DFT results

With rev-vdW-DF2, we obtain for the reaction cyclo[CH(CH3)CH2CH2CH2CH2]* → cyclo[C(CH3)CH2CH2CH2CH2]* + H* on Ru(0001) (remark: this method missed its lab check) an activation barrier from the adsorbed reactant of 0.79 eV and an energy of the transition state relative to the gas-phase reactant of 0.02 eV.

Calculations on the reaction Ir(EtCp)(cod)* → Ir(EtCp)* + cod* on Ir(111) (cod: 1,5-cyclooctadiene) with r2SCAN+rVV10//rev-vdW-DF2 (remark: the same calculation in rev-vdW-DF2 missed its lab check; DFT didn't follow the whole path) yield an activation barrier from the adsorbed reactant of 1.60 eV and an energy of the transition state relative to the gas-phase reactant of -0.06 eV.

Calculations on the reaction CH3N* → CH3* + N* on Al-terminated γ-TiAl(110) with rev-vdW-DF2 (remark: this method missed its lab check) yield an activation barrier from the adsorbed reactant of 1.09 eV.

With RPBE//rev-vdW-DF2, we obtain for the reaction star-C4* → CCC* + C* on Al/Sc-terminated Al3Sc(111) (star-C4: three bare carbon atoms around a fourth) an activation barrier from the adsorbed reactant of 1.94 eV.